Calculated properties

Compound  Space group  Functional  Longitudinal sound speed in the polycrystalline material [km/s]  Polycrystalline transverse sound velocity [km/s]  θ$_{D}$^el [K]
Al$_{2}$Ga$_{2}$InSb$_{5}$  Imm2  DFT (PBEsol)  4.153  2.339  249.4